Simulation summary

Calculations on BaCu in P63/mmc (compare: mixture) with DFT (PBEsol) yield a GGA-PBEsol bandgap E<sub>g</sub> of 0.00 eV.

Calculations on cubic FeTiTe (iron titanium telluride) in F-43m, #216 (compare: mixture) with DFT (PBEsol) yield a GGA-PBEsol bandgap E<sub>g</sub> of 0.98 eV.